Computed values

orthorhombic ordered MgTe0.75S0.25 [No. 38]
functional: DFT-HSE06
enthalpy of formation: -1.10 eV atom⁻¹

orthorhombic Ce4B3C5 [No. 25]
functional: SevenNet-0 (machine-learned potential)
enthalpy of formation: -0.42 eV atom⁻¹

monoclinic TaNb2Se6H3 [No. 8]
functional: DFT (LDA)
enthalpy of formation: -0.84 eV atom⁻¹

rhombohedral AgCl [No. 160]
functional: DFT-r2SCAN
enthalpy of formation: -0.59 eV atom⁻¹
experimental value: AgCl (cerargyrite, Fm-3m): formation enthalpy -127.07 kJ/mol (298 K)